Simulation summary

Calculations on Cd3S2Se (Cm) (-2.25% biaxial strain in the (100) plane, other dimensions held) with PBEsol yield a mean distance to the closest neighbouring atom of 2.506 Å, a distance from cadmium to the closest atom in its first coordination shell of 2.486 Å and a longest Cd–neighbour distance in the first coordination sphere of 2.596 Å.